Calculated properties

r²SCAN+rVV10 gives a sheet of CrPCl (two layers, turned 180°, P over P) (remark: doubtful) an ionization potential of 6.78 eV.
PBEsol predicts that hexagonal CoAg (P-6m2) has a density of states within about 0.4 eV of the Fermi level of 1.157 states/eV per atom, a spin polarisation near the Fermi level of -73.63 % and a largest spin moment on one atom of 1.870 μB.
PBE gives C15 HfZn2 (Fd-3m) (remark: doubtful: the average over energy may be far from the value at the Fermi level itself, and can even change the other way) a density of states within about 0.4 eV of the Fermi level of 0.885 states/eV per atom.
vdW-DF-C09 predicts that a 2D form of MoSSe (two layers, turned 180°, S over Se) (remark: doubtful) has an electron affinity of 3.76 eV.
PBEsol predicts that orthorhombic NbTiGe2 (Pmmm) has a density of states within about 0.4 eV of the Fermi level of 0.580 states/eV per atom.
PBE predicts that tetragonal TiNbRu4Al2 (P4/mmm) (1 + 1 superlattice) has a calculated band gap of 0.00 eV.
PBEsol predicts that tetragonal TaWSi2C4 (I-4) (1 + 1 superlattice) has a density of 8.238 g/cm³, a mean distance to the nearest neighbour of 1.936 Å, a lattice constant a of 4.649 Å, a lattice constant c of 8.748 Å, a mean distance from W to its 4 nearest neighbours of 2.030 Å and a mean distance from Ta to its 4 nearest neighbours of 2.092 Å.
PBEsol gives monoclinic Cd2ZnHgS2Se2 (Pm) (2 + 2 superlattice) (remark: doubtful: it includes the strain energy of another functional's geometry) a formation energy of -0.48 eV per atom.
LDA+SOC predicts that a sheet of SiSSe (remark: doubtful) has an electron affinity of 5.57 eV.
LDA gives trigonal NbMoCr2Al2C2 (P3m1) (1 + 1 superlattice) a density of states within about 0.4 eV of the Fermi level of 0.664 states/eV per atom.
LAK predicts that rhombohedral NaLiNb2O6 (R3) (2 + 2 superlattice) has a calculated band gap of 3.77 eV.
r2SCAN gives trigonal In3GaTe2SeS (P3m1) (1 + 1 superlattice) a calculated band gap of 0.49 eV.